Calculated properties

cubic vacancy-ordered double perovskite Rb2SnI6 ((001) plane strained biaxially by -2.4%) was studied in PET-MAD-S 1.6 (machine-learned potential), where its E_strained − E_unstrained equals 2.508 meV atom⁻¹ and its average in-plane stress (tensile positive) equals -0.450 GPa. Within GFN1-xTB (tight binding), Pb4SnSe5 (I4/mmm) ((001) plane strained biaxially by -1.2%) is found to have an E_strained − E_unstrained of 6.847 meV atom⁻¹ and an average in-plane stress (tensile positive) of -3.762 GPa. thiospinel CuCo2S4 ((001) plane strained biaxially by +0.8%) was studied in PET-OMat-S (machine-learned potential), where its E_strained − E_unstrained equals 0.817 meV atom⁻¹ and its average in-plane stress (tensile positive) equals 1.076 GPa. InNbO2Te2 (P2_1) (+1% [001] uniaxial strain) was studied in PET-OMat-S (machine-learned potential), where its E_strained − E_unstrained equals 0.251 meV atom⁻¹ and its axial stress under uniaxial loading (tensile positive) equals 0.381 GPa. Mg2SnSiO6 (R3) ((10-10) plane strained biaxially by +2.25%) was studied in DFT-PBE, where its E_strained − E_unstrained equals 8.820 meV atom⁻¹ and its average in-plane stress (tensile positive) equals 6.112 GPa. SiGe (Ama2) (+1% [010] uniaxial strain) was studied in DFT-PBEsol, where its E_strained − E_unstrained equals 0.731 meV atom⁻¹ and its axial stress under uniaxial loading (tensile positive) equals 1.085 GPa. Ruddlesden-Popper Sr2SnO4 (I4/mmm) ((100) plane strained biaxially by -2.4%) was studied in DFT-PBEsol (remark: doubtful), where its E_strained − E_unstrained equals 16.53 meV atom⁻¹. W3Ge2Si4 (C2/m) ([001], [010] shear strain component = +1.5%) was studied in SevenNet-0 (machine-learned potential), where its E_strained − E_unstrained equals 0.464 meV atom⁻¹ and its shear component of the stress tensor equals 0.701 GPa. Within DFT-PBEsol, Ag4TeO5 (P-1) ((010) plane strained biaxially by +2%) is found to have an E_strained − E_unstrained of 2.365 meV atom⁻¹ and an average in-plane stress (tensile positive) of 1.533 GPa. 4H-SiC (P6_3mc) ((11-20)-plane biaxial strain: +2%, cell clamped out of plane) was studied in EDIP (force field), where its E_strained − E_unstrained equals 14.31 meV atom⁻¹ and its average in-plane stress (tensile positive) equals 10.78 GPa. Within DFT (LDA), BiSbS2I2 (Pmn2_1) (+0.5% [100] uniaxial strain) is found to have an E_strained − E_unstrained of 0.100 meV atom⁻¹ and an axial stress under uniaxial loading (tensile positive) of 0.226 GPa. MgGeN2 (P3m1) ((0001)-plane biaxial strain: +2%, cell clamped out of plane) was studied in DFT-PBEsol, where its E_strained − E_unstrained equals 9.575 meV atom⁻¹ and its average in-plane stress (tensile positive) equals 6.275 GPa.